## P21/c HfO2 with 3.12% of the cations replaced by Mg, charge-balanced by O vacancies at 1.56% site concentration, clamped to the polar phase's (001) plane at -3% biaxial strain, in its own lowest orientation, one quasi-random Hf31MgO63 cell
r2SCAN+rVV10 results
effective coordination number of Mg: 5.7
mean bond length of Mg: 2.082 Å
effective coordination number of Hf: 6.5
mean bond length of Hf: 2.095 Å
effective coordination number of O: 3.4
mean bond length of O: 2.095 Å

## polar orthorhombic Hf0.5Zr0.5O2 (space group 29) with cation-site Mg at 3.12% and compensating O vacancies on 1.56% of the O sublattice, clamped to the polar phase's (111) plane at -2% biaxial strain, in its own lowest orientation, one quasi-random Zr16Hf15MgO63 cell
r2SCAN+rVV10 results
effective coordination number of Mg: 5.5
mean bond length of Mg: 2.081 Å
effective coordination number of Hf: 6.7
mean bond length of Hf: 2.114 Å
effective coordination number of Zr: 6.7
mean bond length of Zr: 2.130 Å